1. CrZrV2O6 (R3, rhombohedral): r2SCAN, at 300 K with vibrations r2SCAN volume at 300 K including vibrational effects 10.80 Å^3/atom
2. Ti9SiO20 (I-4, tetragonal): r2SCANh average volume per atom 11.0 Å^3/atom
3. AuSbTe (P-1, triclinic): r2SCAN+rVV10 r2SCAN BTE mean free path Λ50 at 50% thermal conductivity accumulation at 300 K 30.3 nm, four-phonon (4ph) share of scattering among the phonons responsible for heat transport at 300 K from the Peierls–Boltzmann equation in r2SCAN 17.4 %
4. Be4B6O12S (R3c, rhombohedral): DD-r2SCANH DD-r2SCANH minimum direct gap minus fundamental gap 0.00 eV
5. Al3O3(PO4) (P31m): hybrid DFT (HSE06) calculated band gap 7.15 eV
6. CaAlZr6N8 (R3m, rhombohedral): r2SCAN, from the optical spectrum free-carrier plasma energy 4.89 eV
7. Li7CN2 (P4/mmm, tetragonal): DFT (r2SCAN) heat of formation -0.23 eV per atom
8. Fe3Rh (Fm-3m): DFT (r2SCAN) largest site-resolved magnetic moment 3.12 Bohr magnetons, Js 2.22 T, absolute spin polarisation at the Fermi level 36 %, energy of the lowest non-ferromagnetic order relative to the ferromagnetic state 230.2 meV per magnetic atom [observed: Fe0.75Rh0.25 (alloy): saturation moment per atom = 2.39 μB (0 K)]